DFT results

Crystal  Symmetry  System  Method  Remark  Electron effective mass [m_e]
rhombohedral ordered AlP0.5As0.5  R3m, #160  +3% uniaxial strain along [0001], other dimensions held  r²SCAN+D4  -  0.32
Ga2Al2SbAs3  Fmm2  +3.6% shear strain between [001] and [010]  WC  -  0.13
W2Se3S  -  sheet  DFT (PBE)  doubtful  0.46
hexagonal Zr3Si3N8  P-6, #174  -  r2SCAN meta-GGA  -  0.48
hexagonal Ga3NSe3  P-62m, #189  at 3 GPa  PBE+D3(BJ)  -  0.43
tetragonal ordered PbTi0.5Zr0.5O3  P4/mmm, #123  -  DFT (PBEsol)  doubtful  0.75
orthorhombic ordered W0.25Mo0.75Se2  Pmm2, #25  -1.5% biaxial strain in the (010) plane  rev-vdW-DF2  doubtful  0.58
Y2OSeTe  R3m  -  PBE+D3(BJ)  -  0.46
tetragonal BaSr2Hf3O9  P4/mmm, #123  -  r²SCAN+rVV10  -  0.48
LuIn2AlO6  R3  -  DFT-LDA  -  0.29
α-selenium monobromide  -  at 8 GPa  rev-vdW-DF2  doubtful  0.38
monoclinic Y2InN3  C2/m, #12  -  DFT (PBE)  doubtful  0.20
orthorhombic ordered SrHf0.5Ti0.5O3  Pmm2, #25  +1.5% biaxial strain in the (010) plane  DFT (PBEsol)  -  1.99
monoclinic Ta2NbPO10  Pm, #6  -  r2SCAN meta-GGA  -  0.86
rhombohedral BaHgS2  R-3m, #166  -  DFT (PBEsol)  -  0.41
monoclinic YGa2N3  C2/c, #15  -  DFT (PBEsol)  -  0.18
orthorhombic KBiHf2O6  Pmm2, #25  +3% uniaxial strain along [100]  DFT (PBE)  -  1.43
In2ScGa2AlN6  Cm  -  DFT-LDA  -  0.20
tetragonal lutetium tantalate  P-4m2, #115  -  DFT (PBEsol)  doubtful  0.64
monoclinic PbCdBr4  P2/m, #10  -  GLLB-SC  -  0.92
monoclinic ordered Cd0.25Zn0.75Te  Cm, #8  at 12 GPa  DFT-LDA  -  0.22
rhombohedral ScInGa2O6  R3, #146  +1.5% shear strain between [1-100] and [11-20]  DFT (PBE)  -  0.29
cubic ordered Mg0.75Zn0.25O  Pm-3m, #221  -4.5% uniaxial strain along [111]  DFT (PBE)  -  0.28
monoclinic ordered GeS0.25Se0.75  Pm, #6  +3.6% biaxial strain in the (001) plane, other dimensions held  rev-vdW-DF2  -  0.27